DFT results

Y21Se12Cl2 (P-3), distant dopant pair
functional: SevenNet-l3i5 (machine-learned potential)
E_int of the pair (< 0 for attraction): -0.049 eV